Simulation summary

Crystal	Space group	Case	Functional	Remark	Result
HfTaAl$_6$(112) slab	P4/mmm, no. 123	-	r2SCAN	-	work function 4.13 eV
wurtzite GaN	-	silicon substitutional on nitrogen (Si$_{\mathrm{N}}$)	the study of a defect (r²SCAN, against HSE06's band edges)	-	defect's formation energy in mid-gap, under the growth that favours it 6.15 eV
BaSn$_2$Br$_6$(0001) slab	P$\bar{3}$1m, no. 162	-	HSE06, as a correction to r²SCAN+rVV10	-	ionisation energy by HSE06 5.52 eV; electron affinity by HSE06 at the most stable face 2.20 eV
EuMg2Al2N4	Cm	-	r²SCAN+rVV10	the magnetic order is undecided	magnetic moment 0.78 μB/atom
MnPt$_2$Al$_4$	R$\bar{3}$m, no. 166	-	r2SCAN	-	density 8.53 g/cm³; energy above competing phases -19 meV/atom; cohesive energy 5.02 eV/atom; states at Fermi level 0.24 per eV per atom
Ni3PdSi4	P21/m	-	r2SCAN	-	bulk modulus 176 GPa
BaN2	C2/c	-	r²SCAN+rVV10	-	shear modulus 31 GPa; Young's modulus 79 GPa
LuBi3O6	R-3	-	HSE06	-	formation energy -1.69 eV/atom
Cu$_2$NiSnO$_4$	C2/m, no. 12	-	r2SCAN	-	shear modulus 48 GPa; Young's modulus 131 GPa
ErMoN2	Pnma	-	r2SCAN	-	formation energy -1.38 eV/atom
YGeO	P4/nmm, no. 129	-	r2SCAN	-	density 5.36 g/cm³; energy above competing phases 95 meV/atom; cohesive energy 5.90 eV/atom; states at Fermi level 0.24 per eV per atom
Y3ThO6	P21/m	-	r2SCAN	-	formation energy -3.72 eV/atom